First-principles data

PBE+D3(BJ) run on In2Al3Sb5 [Cm], neutral In interstitial, 30-atom cell, from the pure elements (remark: doubtful: it includes the strain energy of another functional's geometry) finished: formation energy = 1.78 eV
PBEsol run on ordered Sn0.5Ge0.25Si0.25O2 [P2/m], neutral tin on the silicon site, 48-atom cell, from the pure elements (remark: doubtful) finished: formation energy = 2.71 eV